Simulation summary

HfMnPtRh [I-4m2]
functional: r2SCAN with spin–orbit coupling
magneto-crystalline anisotropy energy density K_MCA: 0.61 MJ/m³
anisotropy energy E_ani: 0.25 meV per magnetic atom
magnetic anisotropy field HK: 1.8 T

Mn3PtRh2 [P-3m1]
functional: r2SCAN with spin–orbit coupling
magneto-crystalline anisotropy energy density K_MCA: -2.09 MJ/m³
anisotropy energy E_ani: -0.37 meV per magnetic atom

Au4Fe [I4/mmm]
functional: r2SCAN with spin–orbit coupling
magneto-crystalline anisotropy energy density K_MCA: 0.73 MJ/m³
anisotropy energy E_ani: 0.38 meV per magnetic atom
magnetic anisotropy field HK: 4.1 T
magnetic hardness parameter κ: 2.14
theoretical maximum energy product: 40 kJ/m³

Gd2Cu2O2SeS [P4mm]
functional: r2SCAN with spin–orbit coupling
magneto-crystalline anisotropy energy density K_MCA: -0.38 MJ/m³
anisotropy energy E_ani: -0.15 meV per magnetic atom

Co2MnZn [P4/mmm]
functional: r2SCAN with spin–orbit coupling
magneto-crystalline anisotropy energy density K_MCA: -0.52 MJ/m³
anisotropy energy E_ani: -0.050 meV per magnetic atom

Cr3Mo5 [Cmmm]
functional: r2SCAN with spin–orbit coupling
magneto-crystalline anisotropy energy density K_MCA: 0.069 MJ/m³
anisotropy energy E_ani: 0.0070 meV per magnetic atom

GdInTe2 [R-3m]
functional: r2SCAN with spin–orbit coupling
magneto-crystalline anisotropy energy density K_MCA: 0.050 MJ/m³
anisotropy energy E_ani: 0.042 meV per magnetic atom

CoFe2NZn [P4/mmm]
functional: r2SCAN with spin–orbit coupling
magneto-crystalline anisotropy energy density K_MCA: 2.92 MJ/m³
anisotropy energy E_ani: 0.33 meV per magnetic atom
magnetic anisotropy field HK: 5.7 T
magnetic hardness parameter κ: 1.48
theoretical maximum energy product: 334 kJ/m³